Simulation summary

We ran DFT (PBE) on the rock-salt hafnium mononitride (001) surface (#225) (13.5 Å film) (remark: doubtful: it includes the strain energy of another functional's geometry) and found that its surface energy is 1.34 J/m².

When the (100) surface of orthorhombic IrPtGe₂ (iridium platinum germanide) (#31) (3.7 Å film) is calculated with MACE-MPA-0 (machine-learned potential), the surface energy is 0.88 J/m².

When the trigonal Co-Al compound CoAl₂ (101̄0) surface (#164) (4.8 Å film) is calculated with MACE-MPA-0 (machine-learned potential), the surface energy is 1.26 J/m².

We ran EAM (force field) on the B2 cobalt monoaluminide (110) surface (8.0 Å film) and found that its surface energy is 2.84 J/m².

When the monoclinic GeSn₂N₄ (010) surface (#11) (5.0 Å film) is calculated with MACE-MPA-0 (machine-learned potential), the surface energy is 1.38 J/m².

We ran DFT (PBEsol) on the (11-20) surface of Sn5SSe4 (R-3m) (8.4 Å film) and found that its surface energy is 0.31 J/m².

We ran MACE-MPA-0 (machine-learned potential) on the (100) surface of tetragonal YTiGe (yttrium titanium germanide) (#129) (6.0 Å film) and found that its surface energy is 1.45 J/m².

When the cubic cadmium(II) oxide (110) surface (#225) (6.7 Å film) is calculated with DFT (PBEsol), the surface energy is 1.32 J/m². As measured, CdO (Fm-3m) has a mean surface energy of 0.5 J/m² (rough surface enthalpy from heat of dissolution of powder, heat of solution calorimetry).

We ran PET-OMAD-S (machine-learned potential) on the orthorhombic ordered Zr₀.₅Ti₀.₅Si₂ (110) surface (#22) (6.4 Å film) and found that its surface energy is 2.13 J/m².

We ran DFT-LDA on the rock-salt lutetium monobismuthide (001) surface (6.1 Å film) (remark: doubtful: it includes the strain energy of another functional's geometry) and found that its surface energy is 0.66 J/m².

When the orthorhombic Ru-Ni compound Ru₅Ni (100) surface (#31) (4.1 Å film) is calculated with r2SCAN+rVV10 (remark: doubtful: it includes the strain energy of another functional's geometry), the surface energy is 3.46 J/m².

When the (11-20) surface of ZnLa2P2Te (P-6m2) (6.9 Å film) is calculated with PET-OMat-S+D3(BJ) (machine-learned potential), the surface energy is 0.78 J/m².